{"compound": "hydroxylated wurtzite ZnO(0001), with 5.6 bridging OH per nm²", "system": "C atom (in C2H7InNO; bonded to 3 H and N; one of 2 alike) of the adsorbed product of the step O-In(NMe2)2* + H2O → O-In(NMe2)(OH)* + HNMe2 (earlier: In(NMe2)3 monomer binds at O-H and loses NMe2 as HNMe2), coverage 0.92 per nm²", "method": "r²SCAN on r²SCAN+rVV10 geometries", "remark": "the slab has an unscreened polarization field; the product may have lower forms", "Q_Bader of C (ground state) [e]": 0.35, "Bader charge of C with the core hole (hole charge included) [e]": -0.79, "ΔN_Bader of the adsorbate (core-hole state minus ground state, overestimates charge transfer)": 0.18, "range of initial-state C 1s core-level shifts among like atoms (max − min) [eV]": 0.08}